{"compound": "adsorbed CH2CCH2 on Mo(111)", "method": "rev-vdW-DF2", "remark": "this method missed its lab check", "adsorption energy (negative if bound) [eV]": -2.63, "formation energy (against CH4(g) and H2(g)) [eV]": 2.07}
{"compound": "SiH4 adsorbed on GaAs(100)-(2×2), ending in As dimers with one H each", "system": "coverage 0.78 per nm², intact", "method": "HSE06-D3//r2SCAN+rVV10", "remark": "not checked against measurements", "adsorption energy (negative if bound) [eV]": -0.38}
{"compound": "AlEt2Cl adsorbed on hydroxylated α-Al2O3(0001), with 15.3 bridging OH per nm²", "system": "coverage 0.73 × 10¹⁴ cm⁻², molecular state", "method": "RPBE-D3//r2SCAN+rVV10", "remark": "not checked against measurements; counts from the monomer, though the vapour can be largely dimers", "adsorption energy (negative if bound) [eV]": -1.85}
{"compound": "SiMe3(NMe2) adsorbed on AlN(0001), with NH2 on three in four of the top Al atoms and NH3 on the rest", "system": "coverage 1.00 × 10¹⁴ cm⁻², molecular state", "method": "HSE06-D3//r2SCAN+rVV10", "remark": "not checked against measurements; the slab has an unscreened polarization field", "adsorption energy (negative if bound) [eV]": -0.64}
{"compound": "AlMe2Cl adsorbed on bare Si(100), with buckled dimers (p(2×2))", "system": "coverage 0.85 × 10¹⁴ cm⁻², molecular state", "method": "CCSD(T)-corrected RPA+rSE//r2SCAN+rVV10", "remark": "not checked against measurements; partly dissociated, with a bond stretched by over 18%; counts from the monomer, though the vapour can be largely dimers; at best metastable, as a reacted form is lower in r2SCAN+rVV10", "adsorption energy (negative if bound) [eV]": -1.96}
{"compound": "NEtMe2 adsorbed on α-cristobalite SiO2(101) with 4.9 single silanols per nm²", "system": "coverage 0.61 × 10¹⁴ cm⁻², molecular state", "method": "rev-vdW-DF2//r2SCAN+rVV10", "remark": "the same calculation in r2SCAN+rVV10 missed its lab check", "adsorption energy (negative if bound) [eV]": -0.92}
{"compound": "SiBr2I2/C49-TiSi2(021) (Si-terminated, a < c < b)", "method": "rev-vdW-DF2", "remark": "this method missed its lab check; some starts fell apart, so it may be short-lived", "adsorption energy (negative if bound) [eV]": -0.57, "formation energy (against HBr(g), SiH4(g), HI(g) and H2(g)) [eV]": -3.38}
{"compound": "HfCl4 on a (2×2)-O overlayer at hcp hollows on Ru(0001), θ_O = 1/4 ML", "system": "coverage 0.99 × 10¹⁴ cm⁻², molecular state", "method": "r2SCAN+rVV10", "remark": "not checked against measurements", "adsorption energy (negative if bound) [eV]": -2.81}
{"compound": "BMe3 adsorbed on amorphous HfO2 with 6.7 OH per nm²", "system": "coverage 0.84 × 10¹⁴ cm⁻², molecular state", "method": "ωB97M-V//r2SCAN+rVV10", "remark": "not checked against measurements; one small patch, and a learned potential made the glass", "adsorption energy (negative if bound) [eV]": -0.84}
{"compound": "Al(N(CH3)2)2F adsorbed on the Al-terminated Al3Ti(110) surface", "method": "r2SCAN+rVV10//rev-vdW-DF2", "remark": "the same calculation in rev-vdW-DF2 missed its lab check", "adsorption energy (negative if bound) [eV]": -3.08, "formation energy (against Al(s), CH4(g), NH3(g), HF(g) and H2(g)) [eV]": -0.64}
{"compound": "WCl5 on the bare CoSi2(111) surface, terminated by a complete Si-Co-Si trilayer", "system": "coverage 0.91 × 10¹⁴ cm⁻², molecular state", "method": "r2SCAN+rVV10", "remark": "not checked against measurements; at best metastable, as a reacted form is lower in r2SCAN+rVV10", "adsorption energy (negative if bound) [eV]": -2.41}
{"compound": "CoCp2 adsorbed on amorphous InGaZnO4 with 6.9 OH per nm²", "system": "coverage 0.86 × 10¹⁴ cm⁻², molecular state", "method": "RPBE-D3//r2SCAN+rVV10", "remark": "not checked against measurements; the gap nearly closes, so it's sensitive to the cell and method; one small patch, and a learned potential made the glass; the surface is metastable, as it has a lower form", "adsorption energy (negative if bound) [eV]": -1.13}
{"compound": "SiH4 on GaN(0001) with 0.75 F per top Ga atom", "system": "coverage 0.95 × 10¹⁴ cm⁻², molecular state", "method": "r2SCAN+rVV10", "remark": "not checked against measurements; the slab has an unscreened polarization field; at best metastable, as a reacted form is lower in r2SCAN+rVV10; a bond of the surface opens", "adsorption energy (negative if bound) [eV]": -0.77}
{"compound": "HfCl4 adsorption complex on clean Cu(111)", "system": "coverage 1.14 × 10¹⁴ cm⁻², molecular state", "method": "rev-vdW-DF2", "remark": "the same calculation in r2SCAN+rVV10 missed its lab check", "adsorption energy (negative if bound) [eV]": -0.79}
{"compound": "cyclic CH2CH2CH2CH2CHCH adsorbed on the W(110) surface", "method": "RPBE//rev-vdW-DF2", "remark": "the same calculation in rev-vdW-DF2 missed its lab check", "adsorption energy (negative if bound) [eV]": -0.47, "formation energy (against CH4(g) and H2(g)) [eV]": 5.56}
{"compound": "Si2Cl6 on Si-terminated tetragonal MoSi2(112) in the presence of preadsorbed oxygen (9.7 × 10¹⁴ atoms/cm²)", "system": "A = 1.24 nm²", "method": "r2SCAN+rVV10//rev-vdW-DF2", "remark": "the same calculation in rev-vdW-DF2 missed its lab check on clean surfaces; the surface itself rearranges; the layer rearranges into a lower form than its reference; the search may have missed a lower arrangement of the layer; may include a further rebuilding of the surface", "adsorption energy (negative if bound) [eV]": -0.71, "change in adsorption energy from the clean surface (positive if weaker) [eV]": -0.12}